Within derived from AMSET without the carriers' screening of phonons (r2SCAN's bands fitted to HSE06's, with spin-orbit coupling), and from the phonons' Boltzmann equation (r2SCAN+rVV10), NaPt<sub>2</sub>Se<sub>3</sub> (sodium platinum selenide) (P6<sub>3</sub>mc) is found to have a peak figure of merit with electrons at 900 K for the lattice scaled from 300 K of 1.519. Within derived from AMSET without the carriers' screening of phonons (r2SCAN's bands fitted to HSE06's, with spin-orbit coupling), and from the phonons' Boltzmann equation (r2SCAN), La(CN2)F (Cmcm) is found to have a peak figure of merit with electrons at 900 K for the lattice scaled from 300 K of 0.161.